First-principles data

r2SCAN predicts that CaIrIn2 (Cmcm) has a shear modulus of 28 GPa and a Young's modulus of 75 GPa.